Formula; Symmetry; Case; Functional; Result
Sc2CS; P-4m2; -; PBEsol; E_form -0.92 eV atom⁻¹
intermetallic TaSn; I4/mmm; lattice fixed to that of VSn; WC; "electronic DOS in a window of about ±0.2 eV centered on the Fermi energy 0.800 states/eV per atom; average electron speed at the Fermi level 3.951 10⁵ m/s"